{"compound": "diamond cubic Si", "space_group": "Fd3̄m, no. 227", "system": "substitutional Pt dopant adjacent to C in an interstitial position, charge -1, spin 1/2, about Cs symmetry, nucleus: Si with 1 C at 1.81 Å and 3 Si at 2.34 to 2.42 Å, 1.81 Å from the atom with the most spin", "method": "DFT-HSE06", "remark": "the isotropic part lacks core polarization", "²⁹Si A-tensor principal component of least magnitude [MHz]": 32.3, "²⁹Si A-tensor principal component of second-largest magnitude [MHz]": 34.6, "²⁹Si principal hyperfine coupling constant of largest magnitude [MHz]": 34.7}
{"compound": "hydroxylated monoclinic HfO2(-111), with 2.3 terminal OH and 2.3 bridging OH per nm²", "system": "reaction (O)2Hf(NEtMe)2* + H2O → (O)2Hf(NEtMe)(OH)* + HNEtMe (co-reactant's ligand exchange; following O-H* + Hf(NEtMe)4 → O-Hf(NEtMe)3* + HNEtMe and then O-H* + O-Hf(NEtMe)3* → (O)2Hf(NEtMe)2* + HNEtMe; the grafted Hf is bonded to three O of the surface), 1.31 nm² cell", "method": "ωB97M-V//r²SCAN+rVV10", "remark": "not checked against measurements", "E_ads of the unreacted molecule (negative = bound) [eV]": -1.32, "reaction energy from separated reactants to separated products [eV]": 0.23, "reaction energy ΔE, separated reactants → separated products, at the most favorable site found [eV]": -0.62, "ΔE_rxn from the separated reactants to the adsorbed products, prior to desorption [eV]": -1.24, "desorption energy of the volatile product [eV]": 1.46}
{"compound": "amorphous InGaZnO₄", "system": "In atom (with a share of the trapped electrons; neighbours O at 2.15, 2.20 and 2.22 Å; nearest metal In at 2.85 Å; 2.95 Å from the defect) at interstitial H (charge -1; as a hydroxyl; nearest metals Ga at 2.7 Å, In at 2.8 Å, In at 2.8 Å, Zn at 2.9 Å and In at 2.9 Å)", "method": "DFT-r2SCAN", "remark": "not checked against measurements; a learned potential made the glass; it may ionize in a larger cell; metals trap two of the electrons, and in HSE06 such forms are almost never as stable as charge +1; without the cell's charged background, about 0.2 eV higher per unit of positive charge; with the core hole its sign may differ", "initial-state ΔBE(In 1s) vs. the In mean in the defect-free film [eV]": -0.04, "initial-state ΔBE(In 1s) vs. the same atom without the defect [eV]": 0.15}
{"compound": "an isolated pair of neutral Cs and Lu atoms", "system": "lowest electronic state found, spin-unrestricted", "method": "scalar-relativistic r²SCAN", "difference between the numbers of majority- and minority-spin electrons at 0.4 Å": 2, "difference between the numbers of majority- and minority-spin electrons at 0.6 Å": 2, "difference between the numbers of majority- and minority-spin electrons at 0.7 Å": 0.00, "difference between the numbers of majority- and minority-spin electrons at 0.8 Å": 0.00, "difference between the numbers of majority- and minority-spin electrons at 0.9 Å": 0.00, "difference between the numbers of majority- and minority-spin electrons at 1 Å": 0.00}
{"compound": "single N adatom per surface supercell on Al-terminated θ-phase CuAl₂(110)", "system": "cut with its top layer 1.35 Å above the next (Al) layer, termination variant 1, 163 Å² surface cell", "method": "r²SCAN + Boltzmann transport", "remark": "this method missed its lab check on pure metals", "diffuse scattering fraction 1 - p (0 for specular scattering)": 0.657, "direction-averaged (ρ − ρ_bulk)·d per surface of a thick film [μΩ cm nm]": 8.60, "surface-scattering contribution to the resistivity–thickness product per surface, thick-film limit, current along [001] [μΩ cm nm]": 7.73, "surface-scattering contribution to the resistivity–thickness product per surface, thick-film limit, current along [11̄0] [μΩ cm nm]": 9.48, "σ_d (diffuse scattering, per defect) [Å²]": 44.1, "defect-induced increase in the resistivity-thickness product, scaled to a defect density of 1 nm⁻² [μΩ cm nm]": 5.77}
{"compound": "gaseous InMe(O2CH)", "system": "name: (formato)(methyl)indium", "method": "binary-encounter-Bethe (BEB) theory on Hartree-Fock orbitals with an ωB97M-V threshold", "remark": "not checked against measurements", "total ionization cross section at an incident electron energy of 8 eV [Å²]": 0.0246, "total ionization cross section at an incident electron energy of 10 eV [Å²]": 0.315, "total ionization cross section at an incident electron energy of 12 eV [Å²]": 0.671, "total ionization cross section at an incident electron energy of 15 eV [Å²]": 1.52, "total ionization cross section at an incident electron energy of 20 eV [Å²]": 3.61, "total ionization cross section at an incident electron energy of 30 eV [Å²]": 6.86}
{"compound": "a-InGaZnO (In:Ga:Zn = 2:1:3)", "system": "O atom (bonded to 2 In and 2 Zn; 2.92 Å from the defect) at an O vacancy holding one H (charge +1; as H on metal; the missing O was bonded to 2 In and 2 Zn; nearest metals In at 1.9 Å, Zn at 1.9 Å, In at 2.4 Å, Zn at 2.4 Å and Zn at 3.7 Å)", "method": "DFT-r2SCAN", "remark": "such values missed their lab check; a learned potential made the glass", "¹⁷O quadrupole coupling constant (C_Q) [MHz]": -3.46, "electric field gradient asymmetry parameter": 0.75}
{"compound": "C vacancy near the interface of SiO2 on 4H-SiC(11-20)", "system": "4-fold Si-coordinated site in 4H-SiC, 3.8 Å away from interface 1", "method": "DFT-HSE06", "remark": "one site in one model; this method missed its lab check", "E_vert(+2 → +1) − E_V in 4H-SiC [eV]": 1.96, "E(q = +1, geometry of q = +2) − E(q = +1, relaxed geometry) [eV]": 0.45, "E_vert(+1 → +2) − E_V in 4H-SiC [eV]": 0.86, "E(q = +2, geometry of q = +1) − E(q = +2, relaxed geometry) [eV]": 0.65, "mass-weighted atomic displacement on charge capture or emission, ΔQ (+2/+1) [amu^½ Å]": 1.9}
{"compound": "aqueous cleavage of the Si-Si bond of Si(SiH3)(PH2)(OH)-SiH3 (a cluster model of silicon with phosphorus) by HF2⁻", "system": "microsolvated by 3 extra waters, 1 mol/L etchant, associative route", "method": "ωB97M-V/SMD//B3LYP-D4", "remark": "this method missed its lab check; the change with temperature is unreliable", "Gibbs free energy of activation ΔG‡ at 80 °C for the greatest climb from the reactants or any previously reached minimum [kJ mol⁻¹]": 82.4, "log10 of the Eyring rate constant per bond (s⁻¹) at 80 °C and 1 M etchant": 0.7}
{"compound": "an O vacancy holding one H in amorphous In-Ga-Zn oxide (In:Ga:Zn = 2:1:1)", "method": "HSE06 (relaxed in HSE06)", "remark": "a learned potential made the glass; not checked against measurements; the RPA puts such levels lower in energy; some of its traps are shallow in r2SCAN, and may ionise in a larger cell", "spread (1σ) of the +1/-1 defect transition level over sites [eV]": 0.27, "SD of the (+1/-1) CTL over sites, with any downhill hop taken in both charge states [eV]": 0.23}
{"compound": "dehydrated amorphous SiO₂ surface exposing strained silicon atoms and bearing 1.4 free OH groups per square nanometer", "system": "C atom (in CO; bonded to O, and to O and Si of the surface) of reacted CO (inserted into a surface Si-O bond), adsorbate coverage of 0.69 per nm²", "method": "r²SCAN ΔSCF on r²SCAN+rVV10 geometries", "remark": "not checked against measurements; one small patch, and a learned potential made the glass; the surface is metastable, as it has a lower form; other products may be lower; less sure, as electrons probably drifted into a level that the hole pulls down", "C 1s binding energy minus that of C bonded to O in gaseous CO [eV]": -1.91, "final-state contribution to the C 1s core-level shift relative to C bonded to O in gas-phase CO [eV]": -3.16}
{"compound": "polar orthorhombic (Pca21) ZrO2 with Al on 6.25% of the cation sites and compensating vacancies on 1.56% of the O sites", "system": "(001) film at -1% biaxial strain, one quasi-random Zr30Al2O63 cell, uniform polarization reversal through the tetragonal structure", "method": "DFT-PBEsol", "remark": "the same calculation in r2SCAN+rVV10 missed its lab check; real films switch at far lower fields", "ideal coercive field from the steepest point of the switching energy profile, forward [MV/cm]": 8.7, "homogeneous-switching coercive field from the path's steepest slope, backward [MV/cm]": 5.8}
{"compound": "Ru2Si", "space_group": "Pnma", "method": "r²SCAN+rVV10//rev-vdW-DF2", "formation enthalpy at 298 K including harmonic vibrational contributions [eV/atom]": -0.406}
{"compound": "pair of neutral Kr and Xe atoms in vacuum", "system": "lowest electronic state found, relative to the separated-atom limit", "method": "scalar-relativistic r²SCAN", "remark": "this method missed its lab check on noble gases' repulsion below 80 eV", "pair interaction energy at an interatomic distance of 0.7 Å [eV]": 982.4, "pair interaction energy at an interatomic distance of 0.8 Å [eV]": 601.9, "pair interaction energy at an interatomic distance of 0.9 Å [eV]": 385.2, "pair interaction energy at an interatomic distance of 1 Å [eV]": 258.6, "pair interaction energy at an interatomic distance of 1.1 Å [eV]": 179.9, "pair interaction energy at an interatomic distance of 1.2 Å [eV]": 127.8}
{"compound": "addition channel of the gas-phase MoO₂I₂ + H₂ reaction leading to MoH(O)(OH)I₂", "method": "ωB97X-D3(BJ)", "molar reaction entropy Δ_rS at T = 298 K and p = 1 bar [J/(mol K)]": -106.8, "ΔZPE of reaction [kJ mol⁻¹]": 21.2}
{"compound": "Si-O bond breaking by HF₂⁻(aq) in SiO₂ modeled as a Si(OH)₃-OSi(OH)F₂ cluster", "system": "microsolvated by 3 extra waters, 1 mol/L etchant, associative route", "method": "ωB97M-V/SMD//B3LYP-D4", "remark": "this method missed its lab check; the change with temperature is unreliable", "Gibbs free energy of activation ΔG‡ at 80 °C for the greatest climb from the reactants or any previously reached minimum [kJ mol⁻¹]": 41.7, "log10 of the Eyring rate constant per bond (s⁻¹) at 80 °C and 1 M etchant": 6.7}
{"compound": "Ce-substituted Hf₀.₅Zr₀.₅O₂ with the tetragonal P42/nmc structure and an Ce cation fraction of 9.38%", "system": "stress-free, Zr₁₅Hf₁₄Ce₃O₆₄ SQS supercell, one configuration", "method": "r²SCAN+rVV10", "effective CN of O": 3.4, "mean bond distance of O to its bonded neighbours [angstrom]": 2.165}
{"compound": "gaseous MoCl", "system": "name: molybdenum monochloride", "method": "ωB97M-V without VV10//ωB97X-D3(BJ)", "net dipole moment [D]": 4.79}
{"compound": "gas-phase reaction AlMeCl2(PH3) → AlMeCl2 + PH3", "method": "CCSD(T)//PBE0-D3(BJ)", "BDE_298 [kJ mol⁻¹]": 57.9}
{"compound": "crystalline InGaZnO₄ (R3m) at a substitutional Ti doping level of 3.1×10²¹/cm³ (Zn-site fraction 25%)", "system": "Ga and Zn ordered into separate layers, periodic impurities in the neutral charge state, lattice vectors from r2SCAN before doping, SOC off", "method": "DFT-r2SCAN", "remark": "not checked against measurements; dopant states pin the Fermi level, so the carrier count is an estimate", "supercell magnetic moment per dopant atom [μ_B]": 1.03, "local magnetic moment of Ti [μ_B]": 0.89, "magnetic moment on the atoms neighboring Ti [μ_B]": -0.04}
{"compound": "Pbcn Hf₀.₅Zr₀.₅O₂ (111) slab in vacuum (3 cation layers)", "system": "hkl relative to a 4.9 Å × 5.7 Å × 5.2 Å cell, alternating Hf and Zr cation planes, unpassivated", "method": "r²SCAN+rVV10", "remark": "not checked against measurements; it may have no barrier to the lower form; only metastable", "cation interlayer distance d_1,2, counted from the higher-vacuum-level face [angstrom]": 3.026, "cation interlayer distance d_2,3, counted from the higher-vacuum-level face [angstrom]": 3.030}
{"compound": "the reaction SiClI2* → SiI2* + Cl* on Si-terminated tetragonal WSi2(112)", "method": "rev-vdW-DF2", "remark": "not checked against measurements; a pose with a barely broken bond is lower", "reaction energy relative to isolated adsorbed species, without coadsorbate interactions [eV]": -0.52}
{"compound": "cleavage of the W–O bond by NH₃ in water for the WO₂(OH)-OWO₂OH cluster model of WO₃", "system": "explicit solvation by 3 further H2O, 1 mol dm⁻³ etchant, mechanism in which the metal first coordinates the new ligand", "method": "ωB97M-V/SMD//B3LYP-D4", "remark": "this method missed its lab check; the metal has fewer neighbors than in many solids, so may react far more easily than its film; the metal may hold too few waters; ωB97M-V's barriers on metals are below measured ones; forms with a further bridge, which can be much lower, were left out", "Gibbs free energy of activation ΔG‡ at 25 °C for the greatest climb from the reactants or any previously reached minimum [kJ mol⁻¹]": 69.6, "log10 of the Eyring rate constant per bond (s⁻¹) at 25 °C and 1 M etchant": 0.6}
{"compound": "1,3-diisopropyltriazene adsorbed on bare Cu(111)", "system": "0.67 intact molecules per nm²", "method": "vdW-DF2", "remark": "the same calculation in r2SCAN+rVV10 missed its lab check", "adsorption energy, defined as E(adsorbate/surface) − E(surface) − E(free adsorbate) [eV]": -0.87}
{"compound": "LuSi", "space_group": "Cmcm", "system": "axes c < a < b", "method": "r²SCAN + Boltzmann transport with electron-phonon scattering", "remark": "this method missed its lab check", "ρ_ph along the a axis at 295 K [μΩ-cm]": 51.0, "b-axis phonon-limited resistivity at 295 K [μΩ-cm]": 30.6, "electron-phonon resistivity at 295 K along [001] [μΩ-cm]": 9.27, "resistivity due to phonon scattering at T = 295 K (1/σ_avg, with σ averaged over directions) [μΩ-cm]": 18.7, "EMFP at 295 K (ρλ product / phonon-limited resistivity) [nm]": 9.11}
{"compound": "gas-phase dissociative electron attachment e⁻ + B(OiPr) → B + OiPr⁻", "method": "B2GP-PLYP-D3(BJ)//ωB97X-D3(BJ)", "remark": "not checked against measurements", "thermochemical threshold E_th(0 K) [eV]": 4.54}
{"compound": "H-transfer step from adsorbed N₂H₄ to the Ni(111) surface, N₂H₄* → NH₂NH* + H*", "method": "harmonic transition-state theory on optB88-vdW//rev-vdW-DF2", "remark": "the same calculation in rev-vdW-DF2 missed its lab check on barriers", "200 °C forward rate constant, log10(k/s⁻¹)": 5.5, "300 °C forward rate constant, log10(k/s⁻¹)": 6.9, "400 °C forward rate constant, log10(k/s⁻¹)": 7.9, "log10 of the backward rate constant in site⁻¹ s⁻¹ at 300 °C and unit coverages": 2.3, "log₁₀ of the surface reaction probability per collision from the gas phase at 300 °C": -0.1}
{"compound": "amorphous In-Ga-Zn oxide (In:Ga:Zn = 1:1:2)", "system": "In atom (neighbours O at 2.06, 2.09, 2.20, 2.21, 2.28 and 2.29 Å; nearest metal Ga at 2.90 Å), defect-free, quenched sample 4", "method": "HSE06 ΔSCF on r²SCAN geometries", "remark": "not checked against measurements; a learned potential made the glass", "In 3d core-level binding energy shift relative to the In average in the defect-free film [eV]": -0.18}
{"compound": "gaseous W(C6H6)2", "system": "name: bis(benzene)tungsten", "method": "r²SCAN-D4//ωB97X-D3(BJ)", "remark": "not checked against measurements", "vertical ionisation energy (VIE) [eV]": 5.19, "first adiabatic ionization energy [eV]": 5.25}
{"compound": "bare W(110)", "system": "MoCl5 adsorbed on a full inhibitor layer of 3-hexyne (bound by hexyne → C6H9* + ½ H2; 3.4 per nm²), less one molecule per cell,, 1.48 nm² cell", "method": "r²SCAN+rVV10", "closest approach of the molecule's Cl to any surface W atom [angstrom]": 2.44, "closest approach of the molecule's Mo to any surface W atom [angstrom]": 2.58, "Mo height of the precursor above the pristine layer's top heavy atom [angstrom]": -2.0, "adsorbate net charge from Bader analysis [e]": -1.96}
{"compound": "TiN(111) with a full monolayer of O at the next-layer N lattice sites and 1/3 ML H bonded to O", "system": "reaction OH* + EtOH → OEt* + H2O (EtOH = ethanol), 0.93 nm² supercell", "method": "r²SCAN+rVV10", "zero-point energy correction to the transition-state energy relative to the separated reactants [eV]": -0.02}
{"compound": "charge-compensated Y/Si co-doped polar orthorhombic ZrO₂ (Pca2_1) with Y on 6.25% and Si on 3.12% of cation sites and vacancies on 1.56% of O sites", "system": "fully relaxed, one Zr₂₉Y₂SiO₆₃ special quasirandom structure (SQS), single-domain, x_1 along the long axis and x_3 along P, with P referenced to fluorite", "method": "r²SCAN+rVV10", "remark": "functionals disagree widely", "piezoelectric tensor component e33 at fixed internal coordinates [C/m²]": 0.59, "e33 − e33^(0), with e33^(0) the clamped-ion term [C/m²]": -1.35}